Computed values

[HSE06] Cs2CeCl6 [P-3m1, no. 164]: calculated direct band gap = 3.21 eV
[r²SCAN+U] Ni2FeSbO6 [R3, no. 146]: incompressibility = 199 GPa
[the RPA on formation and cohesion (on r²SCAN's orbitals)] Ni5Si2 [Cccm, no. 66]: cohesive energy E_coh from ACFDT-RPA = 4.67 eV per atom, energy of formation from the elements within the RPA = -0.353 eV per atom; vs measured: Ni5Si2 (P321): formation enthalpy -302 kJ/mol (298 K)
[the RPA on formation and cohesion (on r²SCAN's orbitals)] O3-NaScO2 [R-3m]: cohesive energy E_coh from ACFDT-RPA = 5.62 eV per atom, energy of formation from the elements within the RPA = -3.152 eV per atom
[r²SCAN] hexagonal Mn5Si3 [P63/mcm]: density ρ = 5.90 g/cm3, formation energy with respect to competing phases = -61 meV atom⁻¹, cohesive energy = 4.14 eV per atom, total DOS at the Fermi energy = 0.35 per eV per atom; vs measured: density 6.02 g/cm³ (hexagonal, theoretical density)
[r²SCAN] Cs2KAsBr6 [Fm-3m]: shear modulus of elasticity = 7 GPa, Young's modulus of elasticity = 19 GPa
[G0W0@r²SCAN] C4H2ON3ClF6 [P21/c, no. 14]: calculated direct QP gap (G₀W₀+SOC) = 8.17 eV, calculated direct QP gap minus fundamental QP gap (G_0W_0, SOC included) = 0.04 eV
[r²SCAN] B2 AuZn, (111) surface plane: E_surf = 0.9 J m-2
[r²SCAN+rVV10] ordered WTe0.5S1.5 [P3m1, no. 156]: incompressibility = 56 GPa
[r²SCAN] HgAl2Sb2O7 [R32]: calculated electronic band gap = 2.9 eV
[HSE06] BaSrMgTeO6 [F-43m, no. 216]: calculated direct band gap = 4.18 eV
[PBEsol+DMFT at 600 K, paramagnetic] Nb4O5 [P42/nmc]: correlation-induced mass enhancement calculated with DMFT = 1.14, Sommerfeld coefficient γ per formula unit from DMFT = 4.9 mJ/(mol K²), equal-time local moment from DMFT = 1.577 μB, long-time local moment from DMFT = 0.08 μB, PM-state E_gap (DMFT) = 0.0 eV
[r²SCAN] Ca3SbP [Pm-3m, no. 221]: shear modulus of elasticity = 31 GPa, Young's modulus of elasticity = 74 GPa
[HSE06] CuP4S3Br [P-1, no. 2]: calculated direct band gap = 3.11 eV
[r²SCAN] Al2SnO4 [Ama2]: average volume per atom = 14 Å³/atom
[r²SCAN+rVV10] CaMgAl [Imma]: calculated electronic band gap = 0.0 eV